With r2SCAN+rVV10, we obtain for Ba3YScS6 [R-3c, no. 167] a valence-band separation Ev1 − Ev2 of 0.00 eV.
Calculations on Cs2Pu(PO4)2 [P-3m1, no. 164] with HSE yield a calculated energy band gap of 3.21 eV.
Calculations on Pd15Sn4Sb [P4/mmm, no. 123] with r²SCAN yield a reflectance at a wavelength of 450 nm of 64 %, a reflectance at a wavelength of 550 nm of 68 %, a reflectance at a wavelength of 633 nm of 67 % and a reflectance at a wavelength of 650 nm of 67 %.
With r²SCAN, we obtain for MgCuIn2 [Cmcm, no. 63] a Cu 3d PDOS at EF (states/eV/Cu atom) of 0.043, an In 5s PDOS at EF (states/eV/In atom) of 0.066 and an In 5p PDOS at EF (states/eV/In atom) of 0.27.